r²SCAN run on amorphous In-Ga oxide (In:Ga = 1:5), O atom (bonded to 3 Ga; 2.97 Å from the defect) at an O vacancy (charge +2; the missing O was bonded to 1 In and 2 Ga; nearest metals Ga at 2.1 Å, In at 2.3 Å, Ga at 3.1 Å, Ga at 3.5 Å and In at 3.6 Å) (remark: such values missed their lab check; a learned potential made the glass) finished: ¹⁷O quadrupole coupling constant (C_Q) = 6.33 MHz, quadrupolar asymmetry = 0.07
HSE run on hexagonal MoTe₂, Ce atom occupying a Mo lattice site (remark: not checked against measurements) finished: lowest thermodynamically stable charge state = -2 e
GGA-PBEsol run on Re_6 on single-layer MoS₂, best structure from the search, no reaction with the substrate (remark: the same calculation in r2SCAN+rVV10 missed its lab check) finished: excess energy per atom relative to the bulk metal = 3.08 eV, cohesive energy per atom of the adsorbed cluster, including its bonding to the surface, vs. free atoms (positive = bound) = 5.71 eV
PBEsol on HSE06 geometries run on ordered Hf₀.₅Zr₀.₅O₂ (No. 7), Al atom occupying a Zr lattice site adjacent to an Al atom occupying a Hf lattice site, polar orthorhombic phase, Hf and Zr in alternate (001) planes, charge -1, spin 1/2, about C1 symmetry, nucleus: O with 1 Al at 1.99 Å, 1 Zr at 2.40 Å and 1 Hf at 2.42 Å, with the most spin (remark: this charge is never the stable one) finished: isotropic hyperfine interaction with the oxygen-17 nucleus = -26.8 MHz, axial component of the ¹⁷O hyperfine tensor, (A∥ − A_iso)/2 = -93.3 MHz, e²qQ/h for ¹⁷O = -9.26 MHz, ∫(ρ↑ − ρ↓) dV over the atom's Voronoi cell = 0.629 electrons
finite-field PBEsol run on Ge(100)-(2×1) surface made up of H–Ge–Ge–SH dimers with all SH groups on one side of the row, those unreacted S-H bonds that were held in place (2 per cell) around the step S-H* + SiMe3(NMe2) → S-SiMe3* + HNMe2, in-plane cell area of 1.3 nm² (remark: not checked against measurements; the product may have lower forms; each bond is taken as a local mode) finished: ΣI_IR of their stretches (after the step, E ∥ surface normal) = 0.0 km/mol
r²SCAN run on monoclinic HfO₂ (No. 14), H interstitial adjacent to a S atom occupying an O lattice site, charge +3, on the O site with 3 Hf at 2.04 to 2.14 Å, atom: S with 1 O at 1.70 Å and 4 Hf at 2.50 to 3.23 Å, part of the defect finished: ground-state Bader charge of S = -0.10 e
r²SCAN run on Mo2C (Pbcn), Li migration by the vacancy mechanism, on Mo's site, paired with a vacancy of Mo, axes a < c < b (remark: not checked against measurements) finished: E_b(solute–vacancy), with E_b > 0 for attraction = 0.35 eV
B2GP-PLYP-D3(BJ)//ωB97X-D3(BJ) run on the gas-phase ion-pair formation e⁻ + Pt(CO)3(py) → Pt(CO)2(py)⁻ (as loosely held pieces) + CO⁺ + e⁻, py: pyridine (remark: not checked against measurements) finished: thermochemical threshold E_th(0 K) = 14.19 eV